Simulation summary

| Formula | Symmetry | System | Method | Remark | Result |
|---|---|---|---|---|---|
| PtSn$_2$NbTe$_4$Se$_4$ | P2/m, #10 | - | r²SCAN+D3(BJ) | doubtful: the cell and its end members may not have kept one structure | energy of mixing from NbSn2PtTe8 and NbSn2PtSe8 in the P2/m structure 4.233 meV/atom |
| ordered MoSe$_{1.5}$Te$_{0.5}$ | - | isolated sheet | hybrid DFT (HSE06) | doubtful | electron affinity 3.95 eV |